Calculated properties

1. TS2 for H3PO4-assisted Si–O hydrolysis of Si(OH)3-OSi(OSiH3)3 (SiO2 cluster model) in water, 3 further explicit waters, etchant at 1 mol/L, associative path; at this point: Si-O breaks and 2 H transfers: ωB97M-V/SMD//B3LYP-D4 WBI(Si–O_leaving) 0.39, IAO charge on the central Si atom 1.88 e, IAO atomic charge on the departing O atom -0.93 e
2. first intermediate of hydrolysis of the Si-O bond of the SiO2 cluster model Si(OSiH3)(OH)2-OSiH3 in water, 6 further explicit waters, in pure water, associative path; at this point: adduct: ωB97M-V/SMD//B3LYP-D4 WBI(Si–O_leaving) 0.51, IAO charge on the central Si atom 1.85 e, IAO atomic charge on the departing O atom -1.01 e
3. third transition state in the aqueous cleavage of the Si-O bond of SiF-O at a corner of the prism Si6O9, on the edge between its two triangles, whose other corners bear H (a cluster model of SiO2) by water (helped by H3PO4), 3 further explicit waters, etchant at 1 mol/L, associative path; at this point: Si-O breaks and 2 H transfers: ωB97M-V/SMD//B3LYP-D4 WBI(Si–O_leaving) 0.37, IAO charge on the central Si atom 1.92 e, IAO atomic charge on the departing O atom -0.92 e
4. second transition state for Si–O bond cleavage by aqueous F⁻ in the SiO2 cluster model SiF3-OSiH3, 2 further explicit waters, etchant at 1 mol/L, associative path; at this point: Si-O forms: ωB97M-V/SMD//B3LYP-D4 WBI(Si–O_leaving) 0.67, IAO charge on the central Si atom 2.02 e, IAO atomic charge on the departing O atom -1.03 e, bond order (Wiberg) of the nascent Si–O bond 0.08
5. second transition state in the aqueous cleavage of the Si-O bond of SiF-O at a corner of the prism Si6O9, on the edge between its two triangles, whose other corners bear H (a cluster model of SiO2) by F⁻, 3 further explicit waters, etchant at 1 mol/L, associative path; at this point: Si-O forms: ωB97M-V/SMD//B3LYP-D4 WBI(Si–O_leaving) 0.63, IAO charge on the central Si atom 1.94 e, IAO atomic charge on the departing O atom -1.01 e, bond order (Wiberg) of the nascent Si–O bond 0.05
6. second intermediate in the aqueous cleavage of the Si-O bond of SiF3-OAl(OH)3⁻ (a cluster model of a silicate of Al) by acid hydrolysis with H3O⁺, 3 further explicit waters, etchant at 1 mol/L, associative path; at this point: adduct: ωB97M-V/SMD//B3LYP-D4 WBI(Si–O_leaving) 0.57, IAO charge on the central Si atom 2.02 e, IAO atomic charge on the departing O atom -0.88 e
7. third transition state in the aqueous cleavage of the Si-O bond of Si-OH at a bridgehead of the cage Si(OSiH2O)3SiH (a cluster model of SiO2) by H3PO4, 3 further explicit waters, etchant at 1 mol/L, associative path; at this point: Si-O breaks: ωB97M-V/SMD//B3LYP-D4 WBI(Si–O_leaving) 0.22, IAO charge on the central Si atom 1.89 e, IAO atomic charge on the departing O atom -0.73 e
8. second intermediate in the aqueous cleavage of the Si-O bond of Si(OH)2-O in the ring Si(OH)2O(SiH2O)2 (a cluster model of strained SiO2) by HF with HCl, 3 further explicit waters, etchant at 1 mol/L, its parts already together, associative path; at this point: adduct: ωB97M-V/SMD//B3LYP-D4 WBI(Si–O_leaving) 0.51, IAO charge on the central Si atom 1.92 e, IAO atomic charge on the departing O atom -1.00 e, new-bond Si–F Wiberg index 0.49
9. first intermediate in the aqueous cleavage of the Si-O bond of SiF3-OSn(OH)3 (a cluster model of a silicate of Sn) by water (helped by H3PO4), 3 further explicit waters, etchant at 1 mol/L, associative path; at this point: adduct: ωB97M-V/SMD//B3LYP-D4 WBI(Si–O_leaving) 0.81, IAO charge on the central Si atom 2.01 e, IAO atomic charge on the departing O atom -1.04 e
10. first intermediate in the aqueous cleavage of the Si-O bond of Si(OH)2-O in the ring Si(OH)2O(SiH2O)2 (a cluster model of strained SiO2) by HF with HCl, 3 further explicit waters, etchant at 1 mol/L, its parts already together, associative path; at this point: adduct: ωB97M-V/SMD//B3LYP-D4 WBI(Si–O_leaving) 0.67, IAO charge on the central Si atom 1.94 e, IAO atomic charge on the departing O atom -1.01 e, new-bond Si–F Wiberg index 0.56
11. the first transition state in the aqueous cleavage of the Si-O bond of Si(OH)2F-OSi(OH)3 (a cluster model of SiO2) by H3PO4, 1 further explicit water, etchant at 1 mol/L, associative path; at this point: Si-O forms: ωB97M-V/SMD//B3LYP-D4 WBI(Si–O_leaving) 0.68, IAO charge on the central Si atom 1.96 e, IAO atomic charge on the departing O atom -1.02 e, bond order (Wiberg) of the nascent Si–O bond 0.29
12. first transition state in the aqueous cleavage of the Si-O bond of Si(OH)3-OAl(OH)2(H2O) (a cluster model of a silicate of Al) by water (helped by H3PO4), 3 further explicit waters, etchant at 1 mol/L, associative path; at this point: Si-O forms and H transfer: ωB97M-V/SMD//B3LYP-D4 WBI(Si–O_leaving) 0.57, IAO charge on the central Si atom 1.89 e, IAO atomic charge on the departing O atom -0.87 e, bond order (Wiberg) of the nascent Si–O bond 0.22